| Formula | Space group | Case | Method | Remark | Smallest-magnitude principal value of the ¹¹⁹Sn hyperfine tensor [MHz] | Intermediate-magnitude principal value of the ¹¹⁹Sn hyperfine tensor [MHz] | A(¹¹⁹Sn) principal value (largest in magnitude) [MHz] |
|---|---|---|---|---|---|---|---|
| rutile SnO2 | P42/mnm | Al on Sn's site next to a vacancy of O, charge +2, spin 1/2, about Cs symmetry, nucleus: Sn with 6 O at 2.04 to 2.10 Å, 4.91 Å from the atom with the most spin, mean of 2 alike | hybrid DFT (HSE06) | the isotropic part lacks core polarization | 10.2 | 11.6 | 11.7 |